DFT (PBEsol) run on orthorhombic MnPt3Cu (Cmcm) (remark: not the ground state) finished: N(E) within ~0.2 eV of EF = 0.800 states/eV per atom, spin polarization around the Fermi energy = 43.97 %, maximum site-projected spin moment = 3.398 μB
rVV10 run on monoclinic MnCoO4 (C2/m), 2D slab, layer number N = 1 finished: N(E) within ~0.2 eV of EF = 0.725 states/eV per atom, spin polarization around the Fermi energy = -34.62 %, maximum site-projected spin moment = 2.507 μB
DFT (PBEsol) run on FePt8, thin film exposing the (100) face, film thickness ~8 Å, {110}-oriented with respect to the parent cubic axes finished: N(E) within ~0.2 eV of EF = 1.337 states/eV per atom, spin polarization around the Fermi energy = -3.10 %, maximum site-projected spin moment = 3.245 μB
SOGGA run on Co3Pt2Al, (110) film, about 8 Å thick ({110} on the underlying tetragonal axes), with Mn for the outermost Al (remark: doubtful) finished: N(E) within ~0.2 eV of EF = 1.321 states/eV per atom
rev-vdW-DF2 run on TaCuZn2 (P4mm), (110) surface, 7.9 Å film finished: N(E) within ~0.2 eV of EF = 0.572 states/eV per atom
HSE06 hybrid DFT run on Sc2SbTe (P63/mmc), (11-20) surface, 6.1 Å film finished: N(E) within ~0.2 eV of EF = 0.473 states/eV per atom
DFT (PBEsol) run on orthorhombic V5Au (Cmmm) finished: N(E) within ~0.2 eV of EF = 0.942 states/eV per atom, polycrystalline shear modulus in the Voigt-Reuss-Hill approximation = 76.23 GPa, Young's modulus (Voigt–Reuss–Hill average) = 203.2 GPa, Poisson's ratio (Voigt–Reuss–Hill average) = 0.333, polycrystalline longitudinal sound velocity = 5.744 km s⁻¹, speed of sound (shear waves, polycrystal) = 2.873 km s⁻¹
HSE06 hybrid DFT run on monoclinic Ti2HfMoC4 (C2/m), (010) facet, 6.2 Å thick finished: N(E) within ~0.2 eV of EF = 0.209 states/eV per atom
AM05 run on trigonal La3In2Ge (P-3m1) finished: N(E) within ~0.2 eV of EF = 0.511 states/eV per atom
HSEsol run on Mg2Sc3Pd4, thin film exposing the (0001) face, slab thickness of about 9 Å, indexed in the ordered cell, Sc atoms nearest the surface replaced with Hf finished: N(E) within ~0.2 eV of EF = 0.666 states/eV per atom
DFT (PBEsol) run on Sc3RhNi2Sn3, (10-10) film, about 13 Å thick (on the ordered crystal's own axes), with Y for the outermost Sc finished: N(E) within ~0.2 eV of EF = 0.645 states/eV per atom
MS-PBEl run on orthorhombic SrCaInN (Cmcm) finished: N(E) within ~0.2 eV of EF = 0.313 states/eV per atom
r2SCAN meta-GGA run on Ag3Zn3In (P63/m), (0001) surface, 11.6 Å film finished: N(E) within ~0.2 eV of EF = 0.262 states/eV per atom
r2SCAN meta-GGA run on TiTaW2 (F-43m) finished: N(E) within ~0.2 eV of EF = 1.086 states/eV per atom, average band velocity magnitude at EF = 5.311 10⁵ m/s
HSE06 hybrid DFT run on orthorhombic La2Au4Ag3 (Fmmm), (001) facet, 21.7 Å thick finished: N(E) within ~0.2 eV of EF = 0.406 states/eV per atom
r2SCAN+SOC run on tetragonal CaTaGe (P4/nmm), (101) facet, 7.2 Å thick finished: N(E) within ~0.2 eV of EF = 0.625 states/eV per atom